- Pt2Nb14N13 in P3m1: r2SCAN meta-GGA cell volume per atom 11.6 A^3/atom